First-principles data

Compound; Symmetry; System; Functional; Result
Cs2MoBr6; Fm-3m; Se substituting for Br, 1 in 24; GAM; "average DOS within approximately ±0.4 eV of the Fermi level 0.382 states/eV per atom; spin polarization near E_F 94.99 %; total magnetization of the cell 7 Bohr magnetons; highest spin moment of any atom 1.912 Bohr magnetons"
Ti7Al; Fm-3m; neutral Al vacancy, 32-atom cell; LDA; average DOS within approximately ±0.4 eV of the Fermi level 1.494 states/eV per atom
Nb2Ga; I4/mmm; -; WC; average DOS within approximately ±0.4 eV of the Fermi level 0.881 states/eV per atom
μ-Co7Ta6; -; nickel-on-cobalt substitution (6-fold site), site fraction 1/28; PBEsol; average DOS within approximately ±0.4 eV of the Fermi level 1.165 states/eV per atom